Computed values

PBEsol predicts that SnSiO4 in P21 has a lattice constant a of 5.330 Å, a unit-cell edge length b of 4.237 Å, a c-axis lattice parameter of 7.807 Å, a calculated density of 3.970 g/cc, a ⟨d<sub>NN</sub>⟩ of 1.745 Å and a conventional-cell β of 90.07 deg.